{"compound": "Sc3Te4", "space_group": "Pbam", "system": "neutral Sc vacancy (site 2 of 2), 28-atom cell, Sc-rich", "method": "MS0", "remark": "doubtful: it includes the strain energy of another functional's geometry", "formation energy E_f [eV]": 1.9}
{"compound": "TiCl2", "space_group": "C2/m", "system": "sheet, 2 layers", "method": "HSE06+D3", "CBM depth below vacuum [eV]": 4.2}
{"compound": "Pd2SrSb2", "system": "slab model of the (100) surface, with a thickness of about 14 Å", "method": "PBEsol", "DOS within ~0.2 eV of EF [states/eV per atom]": 0.466}
{"compound": "Ag3SbS2Se2", "space_group": "P1", "method": "PBEsol", "V/N [Å³/atom]": 25}
{"compound": "monoclinic InVO4", "space_group": "C2/m", "method": "r²SCAN+rVV10", "computed largest gap near EF [eV]": 3.478, "computed HOMO-LUMO gap [eV]": 3.478}
{"compound": "Cu3CoPt2Ti2", "space_group": "Pm", "method": "HSE06", "V/N [Å³/atom]": 13}
{"compound": "(100) Cu2DySi2 surface", "space_group": "I4/mmm", "system": "5.9-Å-thick slab", "method": "PBEsol", "spin polarization around the Fermi energy [%]": -73.37, "maximum local spin moment [μB]": 4.771}
{"compound": "NiZr3O", "space_group": "Cmcm", "system": "Si_{Ni} defect, substitution level 1/6", "method": "HSE06", "substitution energy [eV]": -0.7}
{"compound": "(11-20) ZrNaS2 surface", "space_group": "R-3m", "system": "7.2-Å-thick slab", "method": "TM", "DOS within ~0.2 eV of EF [states/eV per atom]": 0.370}
{"compound": "BiCdBaF", "space_group": "P4/nmm", "method": "rev-vdW-DF2", "remark": "doubtful: the gap is so narrow that the bands may be crossed or inverted", "computed Eg (direct) [eV]": 0.139}
{"compound": "calcium titanate-type Al2MgO4", "system": "Pb_{Mg} defect, substitution level 1/6", "method": "r²SCAN+rVV10", "computed largest gap near EF [eV]": 3.874, "computed HOMO-LUMO gap [eV]": 3.874}
{"compound": "Hf2CSn", "space_group": "R-3m", "method": "PBEsol", "DOS within ~0.4 eV of EF [states/eV per atom]": 0.454}
{"compound": "Fe10CoPd", "space_group": "C2/m", "method": "LDA", "remark": "doubtful: it includes the strain energy of another functional's geometry", "heat of formation [eV per atom]": 0.1}
{"compound": "Cs2KCrBr6", "space_group": "Fm-3m", "system": "(110) surface, 15.7 Å film", "method": "r2SCAN", "magnetization M [μB per atom]": 0.3}
{"compound": "In4Mg9", "space_group": "I4/m", "system": "Au_{Mg} defect (site 3 of 3), substitution level 1/27", "method": "HSE12s", "DOS within ~0.4 eV of EF [states/eV per atom]": 0.345}
{"compound": "(100) Sn2Ti2Sc2O surface", "space_group": "I4/mmm", "system": "4.1-Å-thick slab", "method": "r2SCAN", "γ_surf [J m⁻²]": 1.4}
{"compound": "(010) InCuSrSe3 surface", "space_group": "P2_1/m", "system": "4.0-Å-thick slab", "method": "HISS+SOC", "computed Eg (direct) [eV]": 2.909}
{"compound": "wurtzite InN", "method": "HSE06", "computed largest gap near EF [eV]": 0.756, "computed HOMO-LUMO gap [eV]": 0.756, "observed": "band gap = 0.7 eV (wurtzite, 298 K, approximate)"}
{"compound": "(100) CuAg2SbTe4 surface", "space_group": "I-42m", "system": "15.5-Å-thick slab", "method": "optPBE-vdW", "DOS within ~0.2 eV of EF [states/eV per atom]": 0.527}
{"compound": "Ru3CoAgAl5", "space_group": "Cm", "system": "neutral Al vacancy (next to 2 Ag, 4 Al, 1 Co and 3 Ru), 30-atom cell", "method": "r2SCAN", "DOS within ~0.4 eV of EF [states/eV per atom]": 0.394, "spin polarization around the Fermi energy [%]": -19.09, "total magnetic moment per cell [μB]": 8.102, "maximum local spin moment [μB]": 2.256}
{"compound": "Al4Ga3MgCa2", "space_group": "P-4m2", "system": "neutral V_{Ca} defect, periodic cell with 30 atoms", "method": "MS0", "DOS within ~0.4 eV of EF [states/eV per atom]": 0.252}
{"compound": "Ag2TeI6", "space_group": "P-31m", "system": "2D sheet, 2 ML", "method": "HSE06+D3", "computed Eg (direct) [eV]": 2.336}
{"compound": "(001) InCu3Au surface", "space_group": "Imma", "system": "12.7-Å-thick slab", "method": "PET-MAD-S 1.6 (machine-learned potential)", "γ_surf [J m⁻²]": 1.2}
{"compound": "D019 Ti3Sn", "space_group": "P63/mmc", "system": "(10-10) surface, 10.1 Å film", "method": "BEEF-vdW", "computed bandgap [eV]": 0.0}